First-principles data

With r2SCAN meta-GGA, we obtain for MnPt$_{2}$Sn (Fm$\bar{3}$m, #225) a formation energy of -0.51 eV/atom.
With rev-vdW-DF2, we obtain for GeSnTe$_{4}$ (Cmc2$_{1}$, #36) a formation energy of -0.06 eV/atom.
Calculations on C$_{18}$H$_{12}$N$_{2}$S$_{2}$ (P$\bar{1}$, #2) with DFT-LDA yield a calculated smallest direct gap of 0.712 eV.
With r2SCAN+rVV10, we obtain for HfVS$_{2}$Se$_{2}$ (P$\bar{3}$m1, #164) a net magnetic moment of 0.17 μB/atom.
With rSCAN, we obtain for Cr$_{3}$Ga (Pm$\bar{3}$n, #223) a density of states within about 0.2 eV of the Fermi level of 0.677 states/eV per atom.
Calculations on SrZn$_{7}$O$_{8}$ (P3m1, #156) with r2SCAN+rVV10 (remark: doubtful: it includes the strain energy of another functional's geometry) yield a formation energy of -1.80 eV/atom.
Calculations on FeCoNi$_{6}$B$_{4}$ (Amm2, #38) with r2SCAN meta-GGA yield a density of states within about 0.4 eV of the Fermi level of 0.647 states/eV per atom, a spin polarisation near the Fermi level of -34.09 % and a largest spin moment on one atom of 2.728 μB.
With DFT (PBEsol), we obtain for Nb$_{2}$Mn$_{4}$GeSi (P4/mmm, #123) a bulk modulus of 233 GPa.
Calculations on Cu2MnO2F (P-1) with r2SCAN meta-GGA yield a net magnetic moment of 0.67 μB/atom.
With HSE12, we obtain for triclinic tetrathiafulvalene (C$_{6}$H$_{4}$S$_{4}$) (at a pressure of 0.5 GPa) (remark: doubtful) a mean electron effective mass of 2.21 m_e.
Calculations on TaRh (P4/mmm) with PET-OMat-S (machine-learned potential) yield an elastic constant C44 of 99.81 GPa, a Poisson's ratio (Hill average) of 0.365, a longitudinal speed of sound in a polycrystal of 4.620 km/s, a transverse speed of sound in a polycrystal of 2.131 km/s and an elastic Debye temperature of 284.0 K.
With r2SCAN+D3(BJ), we obtain for Au4Ag2Cd3 (C2/m) (-2.4% biaxial strain in the (010) plane) (remark: doubtful) an energy relative to the unstrained cell of 10.40 meV/atom.
Calculations on C$_{10}$H$_{2}$Cl$_{2}$O$_{2}$S$_{2}$ (C2/c, #15) with r2SCAN+D3(BJ) yield a formation energy of -0.13 eV/atom.
With DFT-LDA, we obtain for Cs$_{2}$BaPb$_{2}$Te$_{4}$ (C2/m, #12) (remark: doubtful) a hole mass (harmonic mean over directions) of 0.895 m_e.
Calculations on Ag3SiTe4 (I-42m) with PET-OMat-S (machine-learned potential) yield a bulk modulus of 42 GPa.
Calculations on Ta$_{3}$Nb$_{3}$W$_{4}$Mo$_{4}$ (Cmmm, #65) with r2SCAN meta-GGA yield a density of states within about 0.4 eV of the Fermi level of 0.610 states/eV per atom.